Simulation summary

Crystal  Space group  System  Method  Result  experimental value
CuPt-ordered In0.5Ga0.5Sb  R3m, no. 160  -  MACE-MPA-0 (machine-learned potential)  C44 18.14 GPa; VRH Poisson's ratio 0.297; empirical-model Hv 3.165 GPa; aggregate compressional wave velocity V_P 3.669 km/s; polycrystalline transverse sound velocity 1.972 km/s; Debye temperature from elastic constants 204.4 K  -
SiC2  P-3m1  -1% biaxial strain in the (0001) plane  PET-OMAD-S (machine-learned potential)  softest optical mode frequency at q = 0 (negative if unstable) 188.2 cm-1  -
Ca2H3PO6  P-62m, no. 189  +1.2% [0001] uniaxial strain  DFT-r2SCAN  cell volume per atom 10.5 A^3/atom  -
rock-salt HoBi  -  shear strain of +1.5% between the [110] and [001] directions  SevenNet-0 (machine-learned potential)  strain energy E_s 0.167 meV/atom; stress in shear 0.113 GPa  -
CrFeNi2P2  P-62m, no. 189  (0001) biaxial strain, ε = -3%  PET-OMat-S (machine-learned potential)  cell volume per atom 10.9 A^3/atom  -
WPtSi  Pnma, no. 62  -  DFT-PBEsol  softest optical mode frequency at q = 0 (negative if unstable) 69.43 cm-1  -
InBi  P4/nmm, no. 129  -  DFT-PBEsol  lattice parameter a 4.897 angstrom; c 4.871 angstrom; D_calc 9.206 g cm⁻³; nearest-neighbor distance averaged over all atoms 3.131 angstrom; shortest distance between bismuth and a neighbouring atom 3.131 angstrom  a = 4.963, c = 4.846 Å (87 K)
Sr2RuNbO6  I4/m, no. 87  (001) biaxial strain, ε = -1.6%  DFT-PBEsol  lattice parameter a 5.487 angstrom; c 8.041 angstrom; D_calc 6.381 g cm⁻³; nearest-neighbor distance averaged over all atoms 2.093 angstrom; minimum first-shell distance around Ru 1.972 angstrom; largest Ru–ligand distance in the first coordination shell 2.022 angstrom  -
VHfCN  R3m, no. 160  under biaxial strain of -1.5% in the (0001) plane, other dimensions fixed  WC  electronic density of states near the Fermi level (within about 0.2 eV) 0.405 states/eV per atom; mean Fermi velocity ⟨v_F⟩ 4.323 10⁵ m/s; strain energy E_s 9.509 meV/atom; ⟨σ_∥⟩ (tension positive) -10.62 GPa  -
CSi5  P-6m2  -0.5% biaxial strain in the (0001) plane  GFN1-xTB (tight binding)  electronic density of states near the Fermi level (within about 0.4 eV) 0.149 states/eV per atom; strain energy E_s 0.603 meV/atom; ⟨σ_∥⟩ (tension positive) -1.001 GPa  -
ordered Ga0.5Al0.5N  R-3m, no. 166  -  PET-OMAD-S (machine-learned potential)  shear modulus (VRH average) 159.8 GPa; E_Hill 395.9 GPa; C11 524.3 GPa; C12 134.2 GPa; C13 96.17 GPa; C33 572.3 GPa  -
MgCr2O4  I41/amd  -  DFT-PBE  E_form -2.25 eV atom⁻¹  MgCr2O4 (Fd-3m): formation enthalpy -418.54 kcal/mol, or -2.5928 eV/atom (298 K)
YAlGa2N4  R3m, no. 160  -  PET-MAD-S 1.6 (machine-learned potential)  shear modulus (VRH average) 110.6 GPa; E_Hill 284.8 GPa; C11 413.4 GPa; C12 165.3 GPa; C13 91.99 GPa; C33 485.1 GPa  -
MgPbSSe  R3m, no. 160  -  AM05  E_form -0.93 eV atom⁻¹  -
IrPtGeSi  Pm, no. 6  (010) biaxial strain, ε = +0.5%  DFT-PBE  electronic density of states near the Fermi level (within about 0.2 eV) 0.169 states/eV per atom; strain energy E_s 0.664 meV/atom; ⟨σ_∥⟩ (tension positive) 1.407 GPa  -
BiSbO4  I41/a, no. 88  -  PET-OMAD-S (machine-learned potential)  C11 189.6 GPa; C12 139.1 GPa; C13 78.31 GPa; C33 161.3 GPa; C44 22.61 GPa  -